Calculated properties

[r²SCAN+rVV10] Br8CsNaTl2 in No. 82: magnitude of e²qQ/h at the Na site = 0.613 MHz, highest ν_NQR(Na) = 0.307 MHz
[r²SCAN+rVV10] CuGe2Te4 in No. 111: mean atomic volume = 29.4 A^3/atom
[r²SCAN+rVV10 shifted to the HSE06 gap] Ga(HF2)F2 in C2/c: RI at 589 nm (along b) = 1.43, refractive index n for 589 nm light polarised almost normal to the a–b plane = 1.43, index of refraction at 589 nm along a principal axis tilted 10° from a = 1.48
[r²SCAN+U+rVV10] Co(H2PO2)Cl·H2O in No. 61: electron effective mass me* along the a direction = 29 m_0
[r²SCAN+U+rVV10] Cl6KVY in No. 163: electron DOS effective mass = 11 m_0, effective density of states at the conduction band edge at room temperature = 8.6e+20 per cm³, energy distance to the next-lowest conduction band with the same spin orientation = 0.00 eV, spin splitting between the conduction band edges = 0.02 eV, hole effective mass mp* = 45 m_0, hole DOS effective mass = 22 m_0
[r²SCAN+rVV10] BiK2NpS4 in No. 10: average atomic basin volume of potassium from Bader analysis = 20.9 Å3, average atomic basin volume of bismuth from Bader analysis = 22.4 Å3, average atomic basin volume of neptunium from Bader analysis = 21.4 Å3, average atomic basin volume of sulfur from Bader analysis = 32.6 Å3
[r²SCAN] Ga3Lu5O in No. 140: D(EF) = 0.13 per eV per atom
[r²SCAN+U+rVV10] Cl3FV2 in No. 12: hole DOS effective mass = 18 m_0, valence band effective density of states Nv at room temperature = 1.9e+21 per cm³, spacing between the uppermost valence band and the next one of like spin = 0.05 eV
[r²SCAN] Al2CCoTi3 in No. 227: Ti 3d PDOS at EF (states/eV/Ti atom) = 1.48, Co 3d PDOS at EF (states/eV/Co atom) = 0.84, Al 3p PDOS at EF (states/eV/Al atom) = 0.47, C 2p PDOS at EF (states/eV/C atom) = 0.11
[r²SCAN] B2PdRh2 in No. 9: Rh 4d PDOS at EF (states/eV/Rh atom) = 0.44, Pd 4d PDOS at EF (states/eV/Pd atom) = 0.17, B 2p PDOS at EF (states/eV/B atom) = 0.14
[r²SCAN+rVV10] Cs3S8Y3Zr in No. 166: energy offset between the first and second valence bands = 0.00 eV
[r²SCAN+U+rVV10] Cl6GeMnSn in No. 163: maximum sphere-projected spin moment = 4.49 μB
[r²SCAN] In3Mg8 in No. 2: In 5s PDOS at EF (states/eV/In atom) = 0.052, In 5p PDOS at EF (states/eV/In atom) = 0.47
[r²SCAN] CaGdNi2Zn in Imm2: EFG tensor eigenvalue Vzz for Ca = -1.70 ×10²¹ V/m², asymmetry parameter η of the Ca EFG tensor = 0.55, magnitude of e²qQ/h at the Ca site = 1.68 MHz, highest ν_NQR(Ca) = 0.349 MHz, EFG tensor eigenvalue Vzz for Gd = 12.4 ×10²¹ V/m², asymmetry parameter η of the Gd EFG tensor = 0.42
[r²SCAN] V2FeNi5 in Pbam: magnetic moment = 0.03 μB per atom
[r²SCAN+rVV10] HgPSbSn3 in No. 11: number of electrons in occupied 5d states per Hg atom = 9.9, occupied Hg 5d band center relative to the Fermi level = -7.41 eV, number of electrons in occupied 5s states per Sn atom = 1.7, occupied Sn 5s band center relative to the Fermi level = -6.66 eV, number of electrons in occupied 5p states per Sn atom = 2.3, occupied Sn 5p band center relative to the Fermi level = -3.69 eV